Computed values

Nb2B3 (Cmcm) by r²SCAN+rVV10//rev-vdW-DF2 (remark: not checked against measurements) -> formation energy -0.83 eV/atom
P3 Ti4 (I-43d) by optB88-vdW//rev-vdW-DF2 (remark: not checked against measurements) -> formation energy (from solid Ti and black phosphorus) -1.18 eV/atom